Compound; Case; Theory; Cl–Si distance (bond to the surface, before recoil) [angstrom]; Atoms-in-molecules (AIM) charge on the kicked Cl before the impulse [e]
Si(111):H (1 H per top Si) + 1.7 HCl/nm²; recoil ejection of Cl from the surface, PKA: Cl with 1 Cl–Si bond to the surface, depth from topmost atom: 0.26 Å, direction: outward normal, cell: 1.15 nm², temperature: 0 K; r2SCAN; 2.08; -0.75